Simulation summary

B2NP [#31]
functional: EV93
remark: doubtful
one-third of the trace of the high-frequency dielectric tensor: 7.851
orientationally averaged refractive index in the long-wavelength limit: 2.802

Cs5AuO2Te [#123]
functional: GGA-PBEsol
remark: doubtful
one-third of the trace of the high-frequency dielectric tensor: 3.821
orientationally averaged refractive index in the long-wavelength limit: 1.955

Cs3NaMoWO8 [P3m1]
functional: r2SCAN+D3(BJ)-ATM
one-third of the trace of the high-frequency dielectric tensor: 2.723
orientationally averaged refractive index in the long-wavelength limit: 1.650
signed birefringence (nε − nω): 0.032

Cs2SCl4Br2 [#139]
functional: r2SCAN meta-GGA
one-third of the trace of the high-frequency dielectric tensor: 3.564
orientationally averaged refractive index in the long-wavelength limit: 1.888
signed birefringence (nε − nω): 0.116

NbIrPb [#216]
functional: GGA-PBEsol
remark: doubtful
one-third of the trace of the high-frequency dielectric tensor: 24.02
orientationally averaged refractive index in the long-wavelength limit: 4.901

Cu3In2AlO6 [#12]
functional: GGA-PBEsol
remark: doubtful
one-third of the trace of the high-frequency dielectric tensor: 5.596
lattice thermal conductivity at 300 K, averaged over x, y and z: 15.60 W/m·K
average lattice thermal conductivity of the isotopically pure crystal at 300 K: 15.74 W/m·K
orientationally averaged refractive index in the long-wavelength limit: 2.366

Ca4AsSeSCl [I-4m2]
functional: r2SCAN+D3(BJ)
one-third of the trace of the high-frequency dielectric tensor: 5.326
orientationally averaged refractive index in the long-wavelength limit: 2.308

MgCdZn3O5 [#44]
functional: GGA-PBEsol
remark: doubtful
one-third of the trace of the high-frequency dielectric tensor: 5.397
lattice thermal conductivity at 300 K, averaged over x, y and z: 15.77 W/m·K
average lattice thermal conductivity of the isotopically pure crystal at 300 K: 16.77 W/m·K
orientationally averaged refractive index in the long-wavelength limit: 2.323

Ba2BeN2 [I4/mmm], +1.5% uniaxial strain along [100], other dimensions held
functional: PBEsol+D3(BJ)
remark: doubtful
one-third of the trace of the high-frequency dielectric tensor: 6.798
orientationally averaged refractive index in the long-wavelength limit: 2.607

Ca2Ge2Te3Se [#6]
functional: GGA-PBEsol
one-third of the trace of the high-frequency dielectric tensor: 13.00
orientationally averaged refractive index in the long-wavelength limit: 3.605

Ga5AlN6 [#156]
functional: SG4
one-third of the trace of the high-frequency dielectric tensor: 5.722
orientationally averaged refractive index in the long-wavelength limit: 2.392
signed birefringence (nε − nω): -0.007

Bi2ZrO5 [#36]
functional: r2SCAN+D3(BJ)
one-third of the trace of the high-frequency dielectric tensor: 4.784
orientationally averaged refractive index in the long-wavelength limit: 2.187

CsKSn2O3 [#5]
functional: AK13
one-third of the trace of the high-frequency dielectric tensor: 3.723
orientationally averaged refractive index in the long-wavelength limit: 1.929

K2HgBr2Cl2 [#12]
functional: r2SCAN meta-GGA
one-third of the trace of the high-frequency dielectric tensor: 3.091
orientationally averaged refractive index in the long-wavelength limit: 1.758

Cs4Sn4BrCl11 [#6]
functional: GGA-PBEsol
one-third of the trace of the high-frequency dielectric tensor: 3.840
orientationally averaged refractive index in the long-wavelength limit: 1.960

RbNaTeCl6 [#149]
functional: r2SCAN+D3(BJ)
one-third of the trace of the high-frequency dielectric tensor: 2.847
orientationally averaged refractive index in the long-wavelength limit: 1.687
signed birefringence (nε − nω): -0.054